When antipolar orthorhombic (Pbca) ZrO2 with Sr on 3.12% of the cation sites and compensating vacancies on 1.56% of the O sites (clamped to the polar phase's (001) plane at -1% biaxial strain, in its own lowest orientation, one quasi-random Zr31SrO63 cell) is calculated with r²SCAN (remark: not checked against measurements), the energy difference from the polar Pca2_1 film, E − E_film(Pca2_1) is -15.5 meV per formula unit.
When polar orthorhombic Hf₀.₅Zr₀.₅O₂ (space group 29) with a cation-site Ti fraction of 6.25% (coherent with the (001) plane of the polar phase at +2% biaxial strain, in its own most stable orientation, one SQS supercell (Hf₁₅Zr₁₅Ti₂O₆₄)) is calculated with PBEsol (remark: not checked against measurements), the energy difference from the polar Pca2_1 film, E − E_film(Pca2_1) is -11.2 meV per formula unit.
We ran LDA on the polar Pca2₁ phase of ZrO₂ with 3.12 cat.% Ca and compensating vacancies on 1.56% of O sites (coherent with the (001) plane of the polar phase at -2% biaxial strain, in its own most stable orientation, one SQS supercell (Zr₃₁CaO₆₃)) (remark: not checked against measurements) and found that its energy difference from the polar Pca2_1 film, E − E_film(Pca2_1) is -25.2 meV per formula unit.
We ran r²SCAN+rVV10 on Ge-doped t-Hf₀.₅Zr₀.₅O₂ (P42/nmc, 6.25% Ge on cation sites) (coherent with the (001) plane of the polar phase at +1% biaxial strain, in its own most stable orientation, one SQS supercell (Hf₁₅Zr₁₅Ge₂O₆₄)) (remark: this method missed its lab check; the tetragonal cell is distorted, and is tetragonal only on average) and found that its energy difference from the polar Pca2_1 film, E − E_film(Pca2_1) is 0.6 meV per formula unit.
We ran LDA on monoclinic Hf₀.₅Zr₀.₅O₂, space group P21/c (coherent with the (001) plane of the polar phase at 0% biaxial strain, in its own most stable orientation, one SQS supercell (Hf₁₆Zr₁₆O₆₄)) (remark: not checked against measurements) and found that its energy difference from the polar Pca2_1 film, E − E_film(Pca2_1) is -39.8 meV per formula unit.
When Sc-doped antipolar orthorhombic Pbca Hf₀.₅Zr₀.₅O₂ with 6.25% Sc on the cation sites and 1.56% charge-compensating O vacancies on the O sites (coherent with the (001) plane of the polar phase at +2% biaxial strain, in its own most stable orientation, one SQS supercell (Hf₁₅Zr₁₅Sc₂O₆₃)) is calculated with LDA (remark: not checked against measurements), the energy difference from the polar Pca2_1 film, E − E_film(Pca2_1) is -24.8 meV per formula unit.
We ran r²SCAN on antipolar orthorhombic (Pbca) HfO2 with Ca on 3.12% of the cation sites and compensating vacancies on 1.56% of the O sites (clamped to the polar phase's (111) plane at +3% biaxial strain, in its own lowest orientation, one quasi-random Hf31CaO63 cell) (remark: not checked against measurements) and found that its energy difference from the polar Pca2_1 film, E − E_film(Pca2_1) is 3.0 meV per formula unit.
When the polar Pca2₁ phase of Hf₀.₅Zr₀.₅O₂ with 6.25 cat.% Y and compensating vacancies on 1.56% of O sites (coherent with the (111) plane of the polar phase at -1% biaxial strain, in its own most stable orientation, one SQS supercell (Hf₁₅Zr₁₅Y₂O₆₃)) is calculated with LDA (remark: not checked against measurements), the energy difference from the polar Pca2_1 film, E − E_film(Pca2_1) is -0.2 meV per formula unit.